Calculated properties

rev-vdW-DF2 gives substitutional Re on the S site in freestanding 2H-MoS2 monolayer (remark: not checked against measurements) a formation energy when neutral (from hcp Re and α-S) of 6.33 eV. rev-vdW-DF2 predicts that the W vacancy–H adatom complex in freestanding monolayer 2H-WSe2 (remark: a lower bound, as the guest's own compounds aren't counted; not checked against measurements) has an E^f(q = 0) at the W-rich limit, H chemical potential set by gaseous H2 of 5.02 eV and an E^f(q = 0) at the Se-rich limit, H chemical potential set by gaseous H2 of 3.54 eV. HSE gives (Ti_WV_S) pair in suspended monolayer 2H-WS2 (remark: a lower bound, as the guest's own compounds aren't counted; not checked against measurements) a neutral-state formation energy at W-rich chemical potentials, with hexagonal close-packed titanium as the Ti source of 1.17 eV and a neutral-state formation energy at S-rich chemical potentials, with hexagonal close-packed titanium as the Ti source of -0.20 eV. rev-vdW-DF2 predicts that NO substituting for Se in freestanding monolayer 2H-MoSe2 (remark: the same atoms are lower as another defect; not checked against measurements) has a formation energy when neutral (from N2 gas, O2 gas and solid Se) of 0.79 eV.